Simulation summary

Q³ α-cristobalite SiO$_2$(101) surface (4.9 SiOH nm⁻²), band of the antisymmetric Si-O stretch of O bonded to two Si (one mode per cell) at the reacting site before the step O-SiMe3* + Al2Me6 → O-Al2Me5* + SiMe4 (earlier: SiMe3(NMe2) binds at O-H and loses NMe2 as HNMe2), in-plane cell area of 1.6 nm² / PBEsol / mean length of the stretching bonds: 1.637 Å